DFT results

monoclinic BaSF (C2/m, monoclinic), hole carriers by r2SCAN+SOC -> peak relaxation-time-normalized power factor at 300 K 18 ×10¹⁰ W/(m K² s), peak relaxation-time-normalized power factor at 600 K 25 ×10¹⁰ W/(m K² s), peak relaxation-time-normalized power factor at 900 K 26 ×10¹⁰ W/(m K² s)
hexagonal Ba3As2P (P-62m, hexagonal), electrons as charge carriers by r2SCAN+SOC (remark: The undoped crystal's own electrons and holes change the coefficient by 10 μV/K or more up to 10¹⁸ per cm³ at 600 K and up to 10¹⁹ at 900 K, and the second set's often at heavier doping and lower temperature too. Those values hang on the gap, and on giving electrons and holes the same relaxation time. r2SCAN usually makes a gap too narrow. HSE06 gives these bands a gap of 0.91 eV) -> peak τ-scaled power factor σS²/τ at 600 K under the constraint abs(S) ≥ 100 μV K⁻¹ 16 ×10¹⁰ W/(m K² s)
trigonal Ba3Si6O12N2 (P-3, trigonal) by r2SCAN -> specific heat capacity at 300 K 0.475 J/(g K)
rhombohedral FeNi2BiO6 (R3, rhombohedral) by r2SCAN+U -> mean on-site force constant Φii of Bi 426 N/m, mean on-site force constant Φii of Ni 204 N/m, mean on-site force constant Φii of Fe 207 N/m, mean on-site force constant Φii of O 186 N/m
M-Ta3LiO8, Ta 4f7/2 photoelectron line by HSE06 -> electron binding energy with the valence band edge Ev taken as zero 22.59 eV
orthorhombic Cs2Se3 (Cmc2_1, orthorhombic) by HSE06+SOC -> Seebeck coefficient at zero doping and T = 900 K -876 μV/K
chalcopyrite MgSiN2, hole carriers by HSE06+SOC -> S (900 K, doping 1e+18 cm⁻³) 872 μV/K, S (900 K, doping 1e+19 cm⁻³) 674 μV/K, S (900 K, doping 1e+20 cm⁻³) 476 μV/K, S (900 K, doping 1e+21 cm⁻³) 283 μV/K
orthorhombic CuYCaTe2Se (Cmcm, orthorhombic), electrons as charge carriers by r2SCAN+SOC (remark: The undoped crystal's own electrons and holes change the coefficient by 10 μV/K or more up to 10¹⁸ per cm³ at 900 K, and the second set's often at heavier doping and lower temperature too. Those values hang on the gap, and on giving electrons and holes the same relaxation time. r2SCAN usually makes a gap too narrow. HSE06 gives these bands a gap of 1.01 eV) -> S (900 K, doping 1e+18 cm⁻³) -280 μV/K, S (900 K, doping 1e+19 cm⁻³) -379 μV/K, S (900 K, doping 1e+20 cm⁻³) -199 μV/K, S (900 K, doping 1e+21 cm⁻³) -68 μV/K